First-principles data

Q: What does r2SCAN+rVV10 give for a surface Ir atom (bonded to 9 Ir, and to Cl of the adsorbate; level with the adsorbate-free surface's top heavy atom; one of 3 alike) beside the adsorbed product of the step MoO2Cl2 → MoO2Cl* + Cl* on bare Ir(111) (coverage 0.98 per nm²) (remark: the product may have lower forms)?
A: The d_min(Ir–Ir) is 2.63 Å, the maximum bond distance r_max(Ir–Ir) is 2.82 Å and the Ir–Cl bond length to the adsorbate is 2.51 Å.